First-principles data

Within r2SCAN, an In atom (bonded to 5 O at 2.06 to 2.33 Å) in InGaZnO4 (amorphous, low density, 5.24 g/cm³) (defect-free, quenched sample 5) (remark: such values missed their lab check, which had only other elements; a learned potential made the glass; the sign means little, as η is near 1) is found to have a quadrupole coupling C_Q of ¹¹⁵In of -244 MHz and a field-gradient asymmetry η of 0.91.